Computed values

Calculations on RbGeVSe3 (P21/m) with r2SCAN+rVV10 yield a formation energy from the elements of -0.9 eV atom⁻¹.

Calculations on C3U2W2 (No. 12) with r2SCAN yield a formation energy from the elements of -0.2 eV atom⁻¹.

With r2SCAN, we obtain for Cu2La3LuO8 (No. 99) a formation energy from the elements of -2.9 eV atom⁻¹.

With r2SCAN, we obtain for Ag7Sb4Sr3 (No. 12) a formation energy from the elements of -0.5 eV atom⁻¹.